Calculated properties

## hydrogen interstitial (H_i) in the vicinity of the bixbyite In2O3(001)–amorphous Al2O3 interface, bixbyite In2O3, d = 2.1 Å from interface 1, coordinated by 1 O for q = +1 and by 1 In for q = -1
HISS results
remark: one site in one model; one charge is only metastable; not converged with the cell's size; its depth differs with its charge; the same calculation in HSE06 missed its lab check
E(+1/-1) − EV in bixbyite In2O3: 4.38 eV